DFT results

Task: estimate the r2SCAN on HSE06 geometries result for a complex of a Nb-on-Hf substitution and an Al-on-Hf substitution in baddeleyite-type hafnium oxide (charge +1, spin 1/2, about C1 symmetry, nucleus: Al with 6 O at 1.84 to 2.09 Å, part of the defect, 2.07 Å from the atom with the most spin) (remark: a lower, rearranged state exists).
Answer: net unpaired spin inside the atomic Voronoi polyhedron -0.009 electrons

Task: estimate the DFT (PBEsol) result for a 2-atom Zn cluster on α-cristobalite SiO2(101) with 2.4 OSiMe3 and 2.4 OH per nm² (lowest form found, unreacted with the surface) (remark: the same calculation in r2SCAN+rVV10 missed its lab check; an atom lies within the surface; may include a change of the surface itself; includes the cost of raising sunken adatoms to the surface; a cluster changed between flat and heaped in this method; the flat form isn't level).
Answer: energy per atom to break the cluster up completely into isolated adatoms on the surface 0.08 eV and reaction energy for cluster(N) → cluster(N−1) + isolated adatom, all adsorbed 0.16 eV